{"compound": "L10 GaMn", "space_group": "P4/mmm", "method": "GGA-PBE", "net moment [μB/atom]": 1.21}
{"compound": "Ru4Co3", "space_group": "R-3m", "system": "(11-20) surface, 3.9 Å film", "method": "GGA-PBEsol", "net moment [μB/atom]": 0.59}
{"compound": "Ni₂CoFe", "space_group": "Pmmm", "system": "(110) face, d_slab = 6.0 Å", "method": "PW91", "net moment [μB/atom]": 1.47}
{"compound": "FeB", "space_group": "Cmcm", "system": "(001) surface, 5.9 Å film", "method": "GGA-PBE", "net moment [μB/atom]": 0.73}
{"compound": "MnHfGe", "space_group": "P-62m", "system": "(10-10) face, d_slab = 5.7 Å", "method": "r²SCAN", "net moment [μB/atom]": 1.07}
{"compound": "Fe₆Mn", "space_group": "C2/m", "method": "GGA-PBEsol", "remark": "doubtful", "net moment [μB/atom]": 0.91}
{"compound": "LaMnFeGe2", "space_group": "I-4m2", "system": "(100) surface, 4.1 Å film", "method": "GGA-PBE", "net moment [μB/atom]": 0.99}
{"compound": "Ni₄Fe₃", "space_group": "C2/m", "method": "GGA-PBE", "net moment [μB/atom]": 1.49}